Computed values

At the HSE06 on r2SCAN geometries level, an O atom (bonded to 2 In and 1 Ga; to 3 In and 1 Ga without the defect; 3.62 Å from the defect) at an O vacancy (charge +2; the missing O was bonded to 1 In, 1 Ga and 1 Zn; nearest metals Zn at 2.1 Å, In at 2.5 Å, Ga at 3.0 Å, Ga at 3.1 Å and Ga at 3.5 Å) in non-crystalline InGaZnO4 formed by cooling at 270 kelvin per picosecond (remark: such values missed their lab check; a learned potential made the glass) shows a ¹⁷O QCC (C_Q) of 4.32 MHz.